1. W2IrRhNi8 (space group P-4m2, #115): SG4 theoretical energy band gap 0.00 eV